Computed values

- Ti<sub>3</sub>CN<sub>2</sub>(100) slab (space group C2/m), t<sub>film</sub> = 9.0 Å: PET-MAD-S 1.6 (machine-learned potential) surface energy per unit area 3.63 J/m²